## alpha-SeO2
HSEsol results
energy of formation: -0.69 eV/atom
expt.: formation enthalpy -225.4 kJ/mol (298 K)

## ferroelectric NaNO2
DFT (PBEsol) results
computed band gap: 2.45 eV
expt.: optical gap 3.14 eV (single crystal, 298 K, approximate, optical absorption edge)

## MgAl2O4 spinel (Fd-3m, No. 227)
r2SCAN+rVV10 results
highest phonon at Γ with LO-TO splitting: 860 cm⁻¹

## inverse spinel MgFe2O4 (Imma, No. 74)
r2SCAN+D4 results
lattice constant a: 5.878 Å
lattice constant b: 5.911 Å
lattice constant c: 8.308 Å

## alpha-InCl (P213), on the r2SCAN+rVV10 structure
PBE0 results
computed least direct gap: 3.25 eV

## chalcopyrite ZnSnAs2
optB88-vdW results
lattice constant a: 5.923 Å
lattice constant c: 11.904 Å
expt.: a = 5.851, c = 11.704 Å (chalcopyrite, 298 K)

## cubanite (CuFe2S3) (Pnma, No. 62)
HSEsol results
remark: in its own antiferromagnetic order
net moment: 0.00 μB/atom

## triclinic Ba2B10O17 (P-1, No. 2)
vdW-DF3-opt2 results
computed least direct gap: 5.81 eV